Calculations on cubic ordered InP0.875As0.125 in F-43m with r²SCAN yield a volume of 26.1 Å³/atom.

Calculations on hexagonal rubidium actinium sulfide (RbAcS2) in P6_3/mmc with r2SCAN+D4 yield a volume of 32.8 Å³/atom.

Calculations on trigonal Hg3SSe2 in P3m1 (-2.4% [11-20] uniaxial strain) with PET-MAD-S 1.6 (machine-learned potential) yield a volume of 28.4 Å³/atom.

Calculations on rhombohedral HIOTh in R-3m with r2SCAN+D3(BJ) yield a volume of 19.8 Å³/atom.